compound, system, theory, remark, reacting W–O bond distance at the saddle point [Å], reacting F–Al bond distance at the saddle point [Å], reacting W–F bond distance at the saddle point [Å]
non-crystalline Al₂O₃ with 7.2 surface OH groups per square nanometer, "reaction WF6 → WF5* + F* at a full inhibitor layer of acetic acid (bound by AcOH + OH* → C2H3O2* + H2O; 5.4 per nm²), less one molecule per cell,, A = 1.11 nm² per cell", r2SCAN+rVV10, "a surface atom is drawn up, over an unknown barrier; one patch of a glass that a learned potential made; the reference layer relaxed to a lower form; the slab has a lower form", 1.84, 1.81, 2.73